Calculated properties

Within r2SCAN+rVV10, the reaction Se-Se + H2O → Se-OH + H-Se of one molecule with one Se-Se bond in As₂Se₃ in the amorphous state (at one 2.46 Å bond picked for a low transition state, with the attacked Se bonded to 1 As and 1 Se, and the leaving Se to 1 As and 1 Se at an angle of 80° to the bond, in the product) (remark: a learned potential made the glass) is found to have a distance d between the Se at the site of attack and the leaving Se of 3.79 angstrom, a r(Se_attacked–O_molecule) of 1.91 angstrom, an O–H distance (O from the molecule, H the transferred atom) of 2.41 angstrom and a distance d(Se–H) between the leaving and transferred atoms of 1.48 angstrom.
Within r2SCAN+rVV10, the reaction Se-Se + CH3OH → Se-OCH3 + H-Se of one molecule with one Se-Se bond in GeSe₂ in the amorphous state (at one 2.36 Å bond picked for a low transition state, with the attacked Se bonded to 1 Ge and 1 Se, and the leaving Se to 1 Se and 1 Ge at an angle of 101° to the bond, with the molecule beside it, before it reacts) (remark: a learned potential made the glass) is found to have a distance d between the Se at the site of attack and the leaving Se of 2.36 angstrom, a r(Se_attacked–O_molecule) of 4.62 angstrom, an O–H distance (O from the molecule, H the transferred atom) of 0.97 angstrom and a distance d(Se–H) between the leaving and transferred atoms of 5.99 angstrom.